Computed values

At the r2SCAN+rVV10 level, the band of the Si-H stretch of SiH bonded to three Si (one mode per cell) at the reacting site after the step O-H* + HfCl4 → O-HfCl3* + HCl on OH/H-terminated Si(100)-(2×1) (one of each per dimer, all OH on the same side of the dimer row) (slab model with a cell area of 1.2 nm²) (remark: the product may have lower forms) shows a mean length of the bonds involved in the stretch of 1.488 Å and a Cartesian spring constant between the bonded atoms along the internuclear axis of 16.4 eV/Å².

According to r2SCAN+rVV10, the band of the O-H stretch of weakly hydrogen-bonded OH bonded to two Al (2 modes per cell) at the reacting site after the step O-H* + O-MoF5* → (O)2MoF4* + HF (earlier: MoF6 binds at O-H and loses F as HF) on OH-terminated α-Al2O3(0001) with 15.3 bridging OH nm⁻² (slab model with a cell area of 1.4 nm²) (remark: the product may have lower forms) has a mean length of the bonds involved in the stretch of 0.962 Å, a Cartesian spring constant between the bonded atoms along the internuclear axis of 49.2 eV/Å² and a H···F hydrogen bond distance of 2.24 Å.

At the PBEsol level, the band of the O-H stretch of OH bonded to Ge (2 modes per cell) at the reacting site after the step O-H* + MoO2Cl2 → O-MoO2Cl* + HCl on OH/H-terminated Ge(100)-(2×1) (one of each per dimer, all OH on the same side of the dimer row) (slab model with a cell area of 1.3 nm²) (remark: the product may have lower forms) shows a mean length of the bonds involved in the stretch of 0.975 Å.

According to r2SCAN+rVV10, the band of the Si-O stretch of OH bonded to Si (mixed with the bend of OH bonded to Si; motion of the slab's own bonds; one mode per cell) at the reacting site before the step O-H* + SiMe3Cl → O-SiMe2Cl* + CH4 on α-cristobalite SiO2(101) with 4.9 single silanols per nm² (1.6 nm² cell) has a mean length of the bonds involved in the stretch of 1.631 Å, a Cartesian spring constant between the bonded atoms along the internuclear axis of 26.0 eV/Å² and a proportion of the band due to the named motion of 42 %.

At the rev-vdW-DF2 level, the band of the antisymmetric Mo-F stretch of F bonded to Mo (mixed with the wag of NH2 bonded to Si; motion of the slab's own bonds; 5 modes per cell) at the reacting site before the step N-MoF5* + N2H4 → N-MoF4(NHNH2)* + HF (earlier: MoF6 binds at N-H and loses F as HF; one surface proton had also moved) on (0001) face of beta-Si3N4 carrying 6.0 NH2 sites and 6.0 NH sites per nm² (slab model with a cell area of 1.5 nm²) shows a mean length of the bonds involved in the stretch of 1.912 Å.

According to r2SCAN+rVV10, the band of the Si-O stretch of OH bonded to Si (mixed with the motion of the slab's own bonds; bend of OH bonded to Si; the higher in wavenumber of 2 such; one mode per cell) on Si0.5Ge0.5(100), with OH on each dimer's Si and H on its Ge, on alternate sides of the row (slab model with a cell area of 1.2 nm²) (remark: one random arrangement of the alloy) has a mean length of the bonds involved in the stretch of 1.659 Å, a Cartesian spring constant between the bonded atoms along the internuclear axis of 24.5 eV/Å² and a proportion of the band due to the named motion of 36 %.

At the rev-vdW-DF2 level, the band of the antisymmetric Mo-O stretch of O bonded to Mo and Zr (2 modes per cell) at the reacting site after the step O-H* + MoO2Cl2 → O-MoO2Cl* + HCl on hydroxylated (-111)-oriented monoclinic ZrO2 surface with 4.5 × 10¹⁴ bridging OH/cm² (slab model with a cell area of 1.3 nm²) (remark: the product may have lower forms) shows a mean length of the bonds involved in the stretch of 1.783 Å.

At the rev-vdW-DF2 level, the band of the La-F stretch of F bonded to three La (one mode per cell) on fluorinated hexagonal La2O3(0001), with 15.0 F per nm² (slab model with a cell area of 1.2 nm²) (remark: one of several forms of this termination) shows a mean length of the bonds involved in the stretch of 2.426 Å.

At the PBEsol level, the band of the antisymmetric N-H stretch of weakly hydrogen-bonded NH2 bonded to Al (2 modes per cell) at the reacting site before the step N-H* + SiMe3(NMe2) → N-SiMe3* + HNMe2 on AlN(10-10), with one NH2 on each top Al and one H on each top N (0.9 nm² cell) shows a mean length of the bonds involved in the stretch of 1.024 Å.

According to r2SCAN+rVV10, the band of the O-H stretch of hydrogen-bonded OH bonded to two Hf (one mode per cell) at the reacting site before the step OH* + CF3COOH → O2CCF3* + H2O on hydroxylated monoclinic HfO2(-111) with terminal and bridging OH densities of 2.3 and 2.3 nm⁻² respectively (slab model with a cell area of 1.3 nm²) has a mean length of the bonds involved in the stretch of 0.997 Å, a Cartesian spring constant between the bonded atoms along the internuclear axis of 34.0 eV/Å² and a H···O hydrogen bond distance of 1.73 Å.

At the rev-vdW-DF2 level, the band of the symmetric Hf-Cl stretch of Cl bonded to Hf (one mode per cell) at the reacting site after the step HfCl4 → HfCl3* + Cl* on clean Al(111) (slab model with a cell area of 1.1 nm²) (remark: the product may have lower forms) shows a mean length of the bonds involved in the stretch of 2.346 Å.

At the r2SCAN+rVV10 level, the band of the Si-H stretch of SiH bonded to two Ge and Si (one mode per cell) at the reacting site after the step SiH2Cl2(g) → SiHCl2* + H* (at the two atoms of one dimer (bare Si and bare Si)) on clean Si0.25Ge0.75(001)-2×1 (slab model with a cell area of 2.5 nm²) (remark: the product may have lower forms) shows a mean length of the bonds involved in the stretch of 1.492 Å and a Cartesian spring constant between the bonded atoms along the internuclear axis of 16.2 eV/Å².